## As diffusion along the Σ9 (221)[1-10] symmetric tilt grain boundary in fcc Cu
r2SCAN meta-GGA results
remark: this method missed its lab check
E<sub>m</sub> of the substitutional As–Cu vacancy pair along [1-10]: 0.41 eV
E<sub>m</sub> of the substitutional As–Cu vacancy pair along [11-4]: 0.69 eV
barrier to arsenic migration by an interstitial or interstitialcy mechanism along [1-10]: 0.42 eV
barrier to arsenic migration by an interstitial or interstitialcy mechanism along [11-4]: 0.51 eV